Simulation summary

| Formula | Space group | Case | Theory | Remark | Result |
|---|---|---|---|---|---|
| BaHfSb2O8 | P-3m1 | - | r2SCAN+D3(BJ)-ATM | - | calculated direct gap Eg,dir 3.260 eV |
| Ba2Pd2Ag | C2/m | - | r2SCAN+rVV10 | - | density of electronic states g(E) within roughly 0.4 eV on either side of the Fermi level 0.455 states/eV per atom |
| BeInAlTe4 | I-4 | - | PBEsol | doubtful | low-frequency dielectric constant 12 |
| LaCu₃Al₂ | P6/mmm | - | PBEsol | - | C44 58.99 GPa; direction-averaged Drude plasma frequency 4.611 eV; intraband plasma frequency ωp (E ∥ ab) 4.115 eV; free-carrier plasma energy in the c direction 5.470 eV; ρ × λ (directional average) 13.21 10⁻¹⁶ Ω m²; in-plane ρ0 × λ (⊥ c) 16.20 10⁻¹⁶ Ω m² |
| La₂AgIn₃ | P3m1 | 1.5 GPa | SCAN | - | calculated band gap Eg 0.0 eV |
| Li₂PdAl | F-43m | - | PBEsol | - | density of electronic states g(E) within roughly 0.2 eV on either side of the Fermi level 0.368 states/eV per atom; average electron speed at the Fermi level 8.450 10⁵ m/s; direction-averaged Drude plasma frequency 7.437 eV; ρ × λ (directional average) 8.194 10⁻¹⁶ Ω m² |
| MnPdCuGe₂ | I-4m2 | - | PBEsol | without LO-TO splitting | highest phonon wavenumber at q = 0 (without LO–TO splitting) 325 cm-1 |
| Pb₂ZnO₂I₂ | C2/m | - | LDA | - | conduction-band effective mass 0.38 mₑ |